First-principles data

| compound | space group | case | functional | computed band gap [eV] |
|---|---|---|---|---|
| V2TiZr2N5 | R3m | +1.5% uniaxial strain along [0001], other dimensions held | DFT (PBEsol) | 0.00 |
| Sc2S2Te | No. 71 | +3% biaxial (001) strain at constant perpendicular cell length | optB88-vdW | 1.09 |
| C18H12IN3O3 | P-1 | - | DD-PBE0+SOC | 4.12 |
| Mn2Fe4SiGe | No. 123 | - | DFT (PBEsol) | 0.00 |
| La4Y4SnGe3S2 | No. 38 | - | DFT (PBEsol) | 0.00 |
| Sr2LiO2I | R-3m | - | GW (G0W0@r²SCAN) | 4.31 |
| ScAg2O4 | No. 88 | at the lattice parameters of ScCu2O4 | DFT-LDA | 0.00 |
| MoWCo4Ni2 | No. 65 | (010) biaxial strain, ε = +2.4% | hybrid DFT (HSE06) | 0.00 |